| Compound | Space group | Theory | Remark | Result |
|---|---|---|---|---|
| C5H4CdN10 | P-1 | DFT-HSE06 | - | calculated least direct gap 3.62 eV; calculated band gap with spin-orbit coupling 3.62 eV |
| TaV2Al4 | I4/mmm | DFT-r2SCAN | - | mean Bader charge (Ta) 0.22 e; mean Bader charge (V) 0.31 e; mean Bader charge (Al) -0.21 e |
| Co3Ni2Ir6 | P-1 | DFT-r2SCAN | - | largest spin moment within a sphere 2.03 μB |
| BaCa3 | Pmmm | DFT-r2SCAN | - | mean Bader basin volume (Ba) 45.0 Å³; mean Bader basin volume (Ca) 49.4 Å³ |
| SmP3O9 | C222_1 | DFT-r2SCAN | - | electron mass (along c) 0.51 m_e; electron mass (along a) 0.56 m_e; electron mass (along b) 0.59 m_e |
| KNpF8 | P4/nmm | DFT-r2SCAN | - | mean Bader charge (K) 0.94 e; mean Bader charge (Np) 3.30 e; mean Bader charge (F) -0.53 e |
| Y3CS2 | Immm | DFT-r2SCAN | - | resistivity times mean free path along worst axis 24.7 ×10⁻¹⁶ Ω m² |
| SrPdAs | I4_1md | DFT-r2SCAN | - | nearest neighbours (Pd–As) 2.49 Å; nearest neighbours (Sr–As) 3.30 Å |
| VP4O12 | C2/c | DFT-HSE06 | - | calculated band gap 2.75 eV |
| BaOs(PO4)2 | C2/m | DFT-r2SCAN | - | electron mass (at 2° from a) 5.0 m_e; electron mass (along b) 12 m_e; electron mass (at 2° from the normal to the ab plane) 27 m_e |
| YAg2ScS4 | P2/m | r2SCAN+SOC | - | r2SCAN gap with the coupling 1.75 eV |
| Zr2MnRh | P4/mmm | DFT-r2SCAN | - | magnetisation 0.31 T; spin polarisation at Fermi level 7 % |
| Ca2Mg3 | P4/mmm | DFT-r2SCAN | metallic, and in good metals electrons carry most of the heat | bulk over shear modulus 1.99; longitudinal sound speed 5.22 km/s; transverse sound speed 2.86 km/s; mean sound speed 3.19 km/s; Debye temperature 308 K; minimum lattice thermal conductivity 0.64 W/(m K) |
| Y3Ga4Ge2 | C2/m | DFT-r2SCAN | - | interband ε2 (3 eV) 16; interband ε2 (5 eV) 9.6 |
| V2Pt9Ga | P4/mmm | DFT-r2SCAN | - | volume 14.8 Å³/atom |
| LaMnRhSi2 | I-4m2 | DFT-r2SCAN | - | Curie Weiss temperature -201 K |